Calculated properties

Task: estimate the N12 result for neutral interstitial O (O_i) in Fe7 Ni2 Pt3 (P2/m, no. 10) (24-atom supercell, elemental reference states) (remark: doubtful: it includes the strain energy of another functional's geometry).
Answer: energy of formation -1.47 eV

Q: What does WC give for neutral interstitial C (C_i) in N5 Nb1 Zr4 (R-3m, no. 166) (30-atom supercell, elemental reference states) (remark: doubtful: it includes the strain energy of another functional's geometry)?
A: The energy of formation is 4.13 eV.

Q: What does r2SCAN give for a neutral missing Pd atom (v_Pd) in Ba8 Pd2 Pt3 (C2/m, no. 12) (26-atom supercell, elemental reference states)?
A: The energy of formation is 0.72 eV.

Q: What does PET-MAD-S 1.6 (machine-learned potential) give for a neutral missing Po atom (v_Po) in Po2 Rb2 Zn1 (Ibam, no. 72) (30-atom supercell, elemental reference states)?
A: The energy of formation is 2.58 eV.

Task: estimate the PBEsol result for a neutral Hf-on-In antisite defect (Hf_In) in Hf1 In1 Ti2 (P4/mmm, no. 123) (32-atom supercell, elemental reference states).
Answer: energy of formation 1.09 eV

Q: What does r2SCAN give for neutral interstitial B (B_i) in Sb5 Ti11 (C2, no. 5) (Sb-rich case, periodic cell with 32 atoms)?
A: The energy of formation is 1.40 eV.

Q: What does r2SCAN+D3(BJ)-ATM+SOC give for a neutral missing Au atom (v_Au) in Au1 Ca1 F4 (I4/mcm, no. 140) (24-atom supercell, elemental reference states)?
A: The energy of formation is 0.14 eV.

Task: estimate the r2SCAN+SOC result for a neutral missing C atom (v_C) in C1 Ge1 Si8 (Cm, no. 8) (60-atom supercell, elemental reference states) (remark: doubtful: it includes the strain energy of another functional's geometry).
Answer: energy of formation 1.30 eV

Q: What does r2SCAN+D3(BJ) give for a neutral missing S atom (v_S) (site 5 of 8) in ordered Hf0.5Zr0.25Ti0.25S2 (P3m1, no. 156) (36-atom supercell, elemental reference states)?
A: The energy of formation is 4.47 eV.

Q: What does r2SCAN+D3(BJ) give for a neutral Se-on-Cl antisite defect (Se_Cl) in Cl1 Sb1 Se1 (P21/m, no. 11) (24-atom supercell, elemental reference states) (remark: doubtful: it relaxed to a cell whose proportions differ from the given one's by over 8%)?
A: The energy of formation is 1.58 eV.

Task: estimate the r2SCAN result for a neutral Al-on-Co antisite defect (Al_Co) in Al4 Co1 Ni2 Ru1 (P4/mmm, no. 123) (32-atom supercell, elemental reference states).
Answer: energy of formation 1.79 eV

Task: estimate the HSE06 result for a neutral Ir vacancy in YIrGe (Pnma) (24-atom cell, from the pure elements) (remark: doubtful: it includes the strain energy of another functional's geometry).
Answer: energy of formation 2.56 eV

Task: estimate the LDA result for a neutral missing O atom (v_O) (site 3 of 3) in Ba3 O7 Sc2 (I4/mmm, no. 139) (24-atom supercell, elemental reference states) (remark: doubtful: it includes the strain energy of another functional's geometry).
Answer: energy of formation 0.42 eV

Task: estimate the LDA result for a neutral missing Al atom (v_Al) (13-fold site) in Al4 Co3 Cu1 (P4/mmm, no. 123) (32-atom supercell, elemental reference states) (remark: doubtful: it includes the strain energy of another functional's geometry).
Answer: energy of formation 2.78 eV

Task: estimate the PET-OMat-S (machine-learned potential) result for a neutral Pd-on-Pt antisite in MgPtPdAg (Pmmm) (32-atom cell, from the pure elements).
Answer: energy of formation 0.02 eV

Q: What does PET-OMAD-S (machine-learned potential) give for a neutral Si vacancy (site 5 of 9) in SnSi3 (P3m1) (48-atom cell, Si-rich)?
A: The energy of formation is 1.40 eV.

Q: What does HSE06 give for a neutral Cd-on-Zn antisite defect (Cd_Zn) in Cd2 Hg3 S6 Zn1 (P3m1, no. 156) (48-atom supercell, elemental reference states) (remark: doubtful: it includes the strain energy of another functional's geometry)?
A: The energy of formation is 0.12 eV.

Q: What does MS-B86bl give for a neutral H interstitial in Mo7RuN8 (P3m1) (32-atom cell, from the pure elements) (remark: doubtful: it includes the strain energy of another functional's geometry)?
A: The energy of formation is 1.94 eV.

Task: estimate the r2SCAN result for a neutral missing Ge atom (v_Ge) (site 2 of 7) in ordered Ge0.875Si0.125 (P21/m, no. 11) (Ge-rich case, periodic cell with 64 atoms).
Answer: energy of formation 2.70 eV

Task: estimate the HSE06+D3(BJ) result for a neutral S-on-Te antisite (site 4 of 4) in Hf4SSe3Te4 (Pm) (24-atom cell, from the pure elements) (remark: doubtful: it includes the strain energy of another functional's geometry).
Answer: energy of formation -1.09 eV

Q: What does PET-OMat-S (machine-learned potential) give for a neutral missing Si atom (v_Si) (site 3 of 7) in Ge1 Si11 (R3, no. 146) (Si-rich case, periodic cell with 48 atoms)?
A: The energy of formation is 3.60 eV.

Task: estimate the MACE-MPA-0 (machine-learned potential) result for neutral interstitial N (N_i) in Hf4 In5 Sc1 (P4/mmm, no. 123) (40-atom supercell, elemental reference states).
Answer: energy of formation -1.67 eV

Task: estimate the r2SCAN+D3(BJ) result for a neutral missing Zr atom (v_Zr) in ordered Hf0.5Zr0.5S1.5Te0.5 (P-3m1, no. 164) (36-atom supercell, elemental reference states) (remark: doubtful).
Answer: energy of formation 5.04 eV

Q: What does PBEsol give for a neutral missing Au atom (v_Au) in Ag1 Au1 In4 (P4/mmm, no. 123) (24-atom supercell, elemental reference states)?
A: The energy of formation is 1.23 eV.

Task: estimate the HSE06+D3(BJ) result for a neutral Nb interstitial in Nb2MoSe6 (P-1) (36-atom cell, from the pure elements) (remark: doubtful: it includes the strain energy of another functional's geometry).
Answer: energy of formation -0.48 eV

Q: What does r2SCAN give for a neutral Al-on-Zr antisite defect (Al_Zr) in Al2 Pd1 Pt1 Zr2 (P-6m2, no. 187) (36-atom supercell, elemental reference states) (remark: doubtful)?
A: The energy of formation is 0.69 eV.

Q: What does OFR2 give for a neutral Mg vacancy (site 3 of 5) in Mg15Si (P-6m2) (48-atom cell, Si-rich) (remark: doubtful: it includes the strain energy of another functional's geometry)?
A: The energy of formation is 0.83 eV.

Q: What does SCAN+rVV10 give for a neutral Al-on-Ag antisite defect (Al_Ag) (next to 5 Ag and 7 Al) in Ag3 Al5 (P2/m, no. 10) (Ag-rich case, periodic cell with 32 atoms) (remark: doubtful: it includes the strain energy of another functional's geometry)?
A: The energy of formation is 0.46 eV.

Q: What does optPBE-vdW give for neutral interstitial C (C_i) in Al2 Pd3 Y1 (P63/mmc, no. 194) (36-atom supercell, elemental reference states) (remark: doubtful: it includes the strain energy of another functional's geometry)?
A: The energy of formation is 1.62 eV.

Q: What does r2SCAN+D4 give for the neutral N self-interstitial (N_i) in As2 Ga4 N1 P1 (P-4m2, no. 115) (32-atom supercell, elemental reference states)?
A: The energy of formation is 0.29 eV.

Task: estimate the r2SCAN result for a neutral missing Al atom (v_Al) (site 1 of 3) in ordered In0.25Ga0.375Al0.375Sb (P1, no. 1) (32-atom supercell, elemental reference states) (remark: doubtful).
Answer: energy of formation 2.44 eV

Q: What does r2SCAN give for a neutral La-on-Ir antisite defect (La_Ir) in Ir1 La1 Zn1 (Pnma, no. 62) (24-atom supercell, elemental reference states)?
A: The energy of formation is 3.13 eV.